Computed values

zirconium(II) iodide (ZrI2) in P-1, triclinic
functional: r²SCAN+rVV10 shifted to the HSE06 gap
calculated optical absorption onset relative to E_g: 0.02 eV
photon energy at which the direct absorption coefficient reaches 10 μm⁻¹: 1.18 eV
α at 589 nm (direct transitions only): 10 per μm
ideal solar cell efficiency for a 0.5 μm thick absorber with direct absorption only: 30.9 %

Mo4Al3 in I4/mmm, tetragonal
functional: r2SCAN
mean interband ε″ (800–2500 nm): 27